Simulation summary

GGA-PBEsol predicts that CoPt2 in I4/mmm, tetragonal has a formation energy of -0.09 eV per atom.
GGA-PBEsol gives VCoNiSi3 in R3m a formation energy of -0.51 eV per atom.
N12 predicts that Co2GaNb2 in P4/mbm, tetragonal (remark: doubtful: it includes the strain energy of another functional's geometry) has a formation energy of -0.34 eV per atom.
r²SCAN predicts that CuInPd3 in C2/c, monoclinic has a formation energy of -0.37 eV per atom.